First-principles data

ZrOsSi [Pnma] (temperature: 1600) was studied in PET-MAD, by classical dynamics at 300 K, where its coefficient of linear thermal expansion (CLTE) at room temperature from MD simulations using a universal machine-learning potential equals 7.4 10⁻⁶/K.
Within LDA, Pb31VSe32 [Pm-3m] is found to have a max. atomic moment of 2.28 Bohr magnetons, a volume magnetization μ_0M of 0.02 T, an unsigned degree of spin polarisation at E_F of 68 % and a ferromagnetic stabilization energy relative to the lowest competing magnetic order of 5 meV per magnetic atom.
Within r²SCAN, initial state alone, Ag2MgGeTe4 [I-4] (element: Te) is found to have an average Te 3d5/2 binding energy in the initial-state approximation of 571.59 eV and a largest initial-state Te 3d5/2 core-level shift between any two sites of 0.00 eV.
the ordered SiTe0.25S0.75(100) surface [Pmn21] was studied in band alignment in G0W0 (on r²SCAN's bands), where its G0W0 ionization potential equals 5.11 eV and its depth of the G0W0 conduction band minimum below the vacuum level at the most stable surface equals 4.69 eV.
Within r2SCAN, TbCu3Te3 [Pnnm] (remark: 4f levels left out) is found to have a calculated energy gap of 0.49 eV.
Zr3Ir2Zn [Pmma] was studied in r2SCAN, where its mass per unit volume equals 11.09 g/cm3, its energy relative to competing phases equals 66 meV/atom, its cohesion energy equals 6.19 eV atom⁻¹ and its DOS at the Fermi level equals 0.39 per eV per atom.
Zr2CuGeSi3 [Cmcm] was studied in r2SCAN, where its G equals 93 GPa and its Young's modulus (Y) equals 227 GPa.
Within r²SCAN+rVV10, Sc5SiSe4 [I4/m] is found to have a G of 54 GPa and a Young's modulus (Y) of 133 GPa.
Within r²SCAN+rVV10, Lu4AsS3 [I4/mmm] (remark: 100% if the elements aren't told apart) is found to have a Wulff area fraction of the main facet family of 66 %.
Au_Cd in ordered Cd0.2Zn0.8Te [P3m1] was studied in r²SCAN+rVV10, against HSE06's band edges, where its E_A − E_V equals 0.69 eV, its energy separation between the deepest defect level and the nearest band edge equals 0.69 eV, its photon energy ħω_max at the maximum of the defect emission band equals 0.99 eV and its classical energy barrier to non-radiative capture at the defect equals 1.36 eV.
ScRu2 [P63/mmc] was studied in r2SCAN, where its total magnetic moment per atom equals 0.00 Bohr magnetons per atom.
Within r2SCAN, Hf5Ge3 [P63/mcm] is found to have a formation enthalpy of -0.74 eV atom⁻¹.
Within r2SCAN, Ca2SnSe4 [Pnma] is found to have a mass per unit volume of 4.00 g/cm3, an energy relative to competing phases of 14 meV/atom and a cohesion energy of 4.00 eV atom⁻¹.
Within LDA against the same mixture relaxed again, YCoAl2 [Cmcm] (compare: mixture) is found to have a ΔE_LDA vs. competing-phase mixture of -17 meV/atom.
Within r2SCAN, RbNa2NbO4 [P21/m] is found to have a formation enthalpy of -2.34 eV atom⁻¹.
tuite (Ca3(PO4)2) was studied in r2SCAN, where its G equals 49 GPa and its Young's modulus (Y) equals 129 GPa. In the lab, Ca3(PO4)2 (hexagonal, R3c) shows a Young's modulus of 100 GPa (ceramic).
Within r2SCAN, the W3Re(331) surface [Fm-3m] is found to have a work function φ of 4.54 eV.
Mn5Al2Si [I4/mmm] was studied in r2SCAN, where its formation enthalpy equals -0.27 eV atom⁻¹.
Within r²SCAN+rVV10, CaMnI4 [C2/m] is found to have a G of 9 GPa and a Young's modulus (Y) of 23 GPa.
Within r2SCAN, the Sr16InRh7Ta8O48(101) surface [I4/m] (remark: may be polar) is found to have an E_surf of 1.69 J m⁻².
the In3AsSe3(511) surface [Cm] was studied in r²SCAN+rVV10, where its E_surf equals 0.59 J m⁻².
Y3Sc2Ga3O12 [Ia-3d] was studied in HSE06, where its total magnetic moment per atom equals 0.00 Bohr magnetons per atom.
Within r²SCAN+rVV10, ordered CdSe0.8S0.2 [P3m1] is found to have a formation enthalpy of -0.73 eV atom⁻¹.
Within r2SCAN, In2Se2S [I41md] is found to have a K_0 of 19 GPa.
Within the RPA on the rivals' mixture (on r²SCAN's orbitals), ErIrP [Pnma] is found to have an E_RPA(compound) − E_RPA(competing phases) of 97 meV/atom.
YAlTeO6 [P-31c] was studied in a learned potential, on slabs that it relaxed and DFT didn't, where its mean surface energy γ of the equilibrium morphology (slabs relaxed by ML force field, not by DFT) equals 1.55 J m⁻², its Wulff area fraction of the main facet family from slabs relaxed with a machine-learning potential but not with DFT equals 62 %, its Wulff shape flatness (MLIP-relaxed slabs, no DFT relaxation) equals 1.01, its elongation of the equilibrium crystal shape from slabs relaxed with a machine-learned potential rather than DFT equals 1 and its Wulff shape sphericity (MLIP-relaxed slabs, no DFT relaxation) equals 0.937.
Within the study of a defect (r²SCAN, against HSE06's band edges, with one trapped carrier's self-interaction removed), Be on Al's site in Al4C2SeS [I-4] is found to have a defect formation energy at mid-gap under the most favorable growth conditions of 1.91 eV.
Within r2SCAN, KZn2F6 [P-31m] is found to have a formation enthalpy of -2.42 eV atom⁻¹.
the Ba2YAg5S6(31-1) surface [C2/m] was studied in r2SCAN, where its ionisation energy equals 4.74 eV.
Within r²SCAN+D4, ScSbS3 [R3m] is found to have a formation enthalpy of -1.19 eV atom⁻¹.
Y3CdN [Imma] was studied in r2SCAN, where its G equals 55 GPa and its Young's modulus (Y) equals 137 GPa.
MoZn3 [Pm-3m] was studied in r2SCAN, where its G equals 89 GPa and its Young's modulus (Y) equals 223 GPa.